Calculations on the band of the O-H stretch of OH bonded to Ta (3 modes per cell) at the reacting site before the step Ta-O-H* + HfCl4 → Ta-O-HfCl3* + HCl (earlier: TaCl5 binds at O-H and loses Cl as HCl, then H2O replaces the grafted group's Cl with OH, releasing HCl (four times)) on Q³ α-cristobalite SiO₂(101) surface (4.9 SiOH nm⁻²) (1.6 nm² cell) with rev-vdW-DF2 (remark: not checked against measurements) yield an infrared intensity per cell for polarization perpendicular to the surface of 83 km/mol.
Calculations on Pmn21-HfO₂ (polar orthorhombic) as a freestanding (011) slab 5 cation layers thick (indexed on a 3.4 × 5.1 × 3.8 Å cell, at -3% biaxial strain, bare, faces named by its polarization as cut) with r2SCAN on r2SCAN+rVV10 geometries (remark: not checked against measurements) yield a parent-crystal energy at the film's strain, referenced to the bulk monoclinic P21/c phase at zero strain of 219.2 meV per cation.